Calculated properties

At the r2SCAN+U level, the magnesium zinc nickel oxide Mg$_{30}$ZnNiO$_{32}$ [P4/mmm, #123] shows an electrons per atom (filled shells, Zn 3d) of 9.9, a band centre from the valence band top (filled shells, Zn 3d) of -4.81 eV, an electrons per atom (filled shells, Ni 3d) of 8.2, a band centre from the valence band top (filled shells, Ni 3d) of -2.80 eV, an electrons per atom (filled shells, O 2p) of 5.5 and a band centre from the valence band top (filled shells, O 2p) of -2.64 eV.

According to r2SCAN meta-GGA, Tl3HoAs2O6 [P-3m1] has an electrons per atom (filled shells, As 4s) of 1.2, a band centre from the valence band top (filled shells, As 4s) of -7.42 eV, an electrons per atom (filled shells, As 4p) of 1.8, a band centre from the valence band top (filled shells, As 4p) of -4.02 eV, an electrons per atom (filled shells, O 2p) of 4.9 and a band centre from the valence band top (filled shells, O 2p) of -2.92 eV.